Simulation summary

Task: estimate the r²SCAN result for hydrogen interstitial defect in a-Sn-Zn-O, Sn/Zn = 1/1 (charge +1, as a hydroxyl whose O is bonded to Zn at 2.01 Å, Sn at 2.01 Å, with the next O 1.66 Å from H) (remark: a learned potential made the glass; this method's wavenumbers just missed their lab check).
Answer: harmonic O–H stretch wavenumber 2973 1/cm, O–H distance 1.002 Å and Q<sub>B</sub>(H) 0.63 e

Task: estimate the PBEsol on r2SCAN+rVV10 geometries result for a short-circuited Pt(111)/Hf<sub>0.5</sub>Zr<sub>0.5</sub>O<sub>2</sub>(111)/Pt(111) capacitor with the film in the ferroelectric Pca2_1 phase (6 cation planes thick, ordered alloy, fcc Pt strained to fit the film, abrupt single-domain model, polarization counted from cubic fluorite, polarized from bottom to top, with one O vacancy just above cation plane 4 from the bottom (by its place in the cubic fluorite), on a site that is fourfold in the bulk, one per 45 Å², neutral cell) (remark: not checked against measurements; an electrode reconstructed; includes a change in the film far from the defect).
Answer: uncorrected vacancy formation energy referenced to O<sub>2</sub> at 0 K 5.69 eV